Calculated properties

Q: What does DFT (r2SCAN) give for the (01-11) facet of Cu2ZrAs2 (P-3m1)?
A: The surface energy σ is 0.55 J/m2.

Task: estimate the DFT (r2SCAN) result for the (102) surface of K2CdH4 (Pnma).
Answer: surface energy σ 0.26 J/m2

Q: What does DFT (r2SCAN) give for the (001) facet of AlZr4C2 (Cmcm)?
A: The surface energy σ is 1.87 J/m2.

Task: estimate the DFT (r2SCAN) result for the (001) facet of EuSr8Ba15As16 (P1).
Answer: surface energy σ 0.44 J/m2

Task: estimate the DFT (r2SCAN) result for the (01-18) surface of LiAg2GaAl2O6 (R-3m).
Answer: surface energy σ 0.90 J/m2

Task: estimate the DFT (r2SCAN) result for the (001) facet of Zn2Pd3Ti (P2/m).
Answer: surface energy σ 1.15 J/m2

Q: What does DFT (r2SCAN) give for the (10-11) facet of Zr6La7SrN14 (R-3)?
A: The surface energy σ is 1.07 J/m2.

Task: estimate the DFT (r2SCAN) result for the (101) facet of Ta11TiHfBi3O36 (P1).
Answer: surface energy σ 0.89 J/m2